Calculated properties

Pt2PdAl (space group P4/mbm, tetragonal)
functional: optB88-vdW
formation energy: -0.67 eV per atom

TaZn3 (space group P4/mmm)
functional: r2SCAN+SOC
mean atomic volume: 14.8 Å³/atom

MgGaAlSeSTe2 (space group P1, triclinic)
functional: DSH
theoretical band gap: 3.06 eV

Al8P5Sb3 (space group Pm, monoclinic), +1.5% biaxial strain parallel to (010)
functional: r²SCAN
strain energy E_s: 5.082 meV per atom
mean in-plane stress σ_∥ (positive = tensile): 2.281 GPa

CdCN2 (space group I-42d), +0.75% biaxial strain in the (100) plane
functional: AM05
theoretical band gap: 2.61 eV

Cs2ZnF5 (space group P4/mmm, tetragonal)
functional: r²SCAN
formation energy: -2.52 eV per atom

Al3PSb2 (space group I-4m2), at 1.5 GPa
functional: PET-OMat-S (machine-learned potential)
Tr(κ_L)/3 at 300 K: 22.49 W m⁻¹ K⁻¹
lattice thermal conductivity perpendicular to the c axis at 300 K: 25.03 W m⁻¹ K⁻¹
κ_l,avg (300 K, no isotope scattering): 22.79 W m⁻¹ K⁻¹

HfTiN2S (space group I4mm, tetragonal)
functional: AM05
remark: without LO-TO splitting
maximum zone-center phonon frequency (no LO-TO splitting): 671 cm-1

ZrTi2CuIn2 (space group I4/mmm, tetragonal)
functional: r²SCAN
theoretical band gap: 0.00 eV

BeMgZn2S4 (space group P-42m), -1% biaxial strain in the (100) plane
functional: AM05
strain energy E_s: 1.344 meV per atom
mean in-plane stress σ_∥ (positive = tensile): -0.972 GPa

BeZn4S4Te (space group R3m, rhombohedral), under uniaxial strain of -3.6% in the [11-20] direction
functional: HSE
minimum optical phonon frequency ω_min at the Γ point (imaginary modes negative): 37.34 cm-1

A15 V3Pt (space group Pm-3n), +1.5% uniaxial strain along [110], other dimensions held
functional: TM
density of states within about 0.2 eV of the Fermi energy: 1.449 states/eV per atom